DFT results

- KAlSbCl7 (Cc): PBE density 1.96 g/cm³, energy above the convex hull of competing phases 11 meV atom⁻¹, energy of cohesion 3.15 eV/atom
- HfYN2F (Pna2_1): r2SCAN mean atomic volume 13.8 Å3/atom
- Ti6Sn5 (P63/mmc): r2SCAN (remark: the magnetic order is undecided) maximum on-site magnetic moment 0.40 μ_B, volume magnetization μ0M 0.00 T, unsigned degree of spin polarisation at EF 0.0 %, energy by which FM order is favored over the best competing order -1 meV per magnetic atom
- Pu3Hf6C5 (R-3m): PBE formation energy per atom -0.62 eV/atom
- ordered Hf0.5Ti0.5O2 (I4_1/amd): r2SCAN density 6.62 g/cm³, energy above the convex hull of competing phases 108 meV atom⁻¹, energy of cohesion 7.19 eV/atom; vs observed: Hf0.5Ti0.5O2 (Pbcn): density = 7.21 g/cm³
- CN2S2Cl (Cmmm): r²SCAN+D4 formation energy per atom 0.27 eV/atom
- Mg4CN4 (P2/m): r2SCAN mean atomic volume 14.6 Å3/atom
- NiDyC2 (Amm2): PBE G 98 GPa, Young's modulus E 244 GPa
- ThLa2I2Br5 (I4/mmm): r²SCAN+U mean atomic volume 32.6 Å3/atom
- CrMn3O8 (P2/m): r²SCAN+U calculated energy gap Eg of the lithium-filled host 1.20 eV
- antiperovskite SnFe3N: PBE density 8.45 g/cm³, energy above the convex hull of competing phases 48 meV atom⁻¹, energy of cohesion 4.64 eV/atom, DOS(EF) 1.02 per eV per atom
- SmMoO3 (Pnma): r²SCAN+U density 7.62 g/cm³, energy above the convex hull of competing phases -47 meV atom⁻¹
- KH2F3 (P3121): r²SCAN+rVV10 density 1.89 g/cm³, energy above the convex hull of competing phases 48 meV atom⁻¹, energy of cohesion 3.56 eV/atom; vs observed: KH2F3 (phase not stated): density = 2.06 g/cm³
- BaCO3 (Pmmn): HSE06 calculated energy gap 6.50 eV
- AuBr (Cmcm): HSE06 calculated direct band gap 3.33 eV
- TiSiO4 (F-43m): HSE06 net spin moment 0.00 μB/atom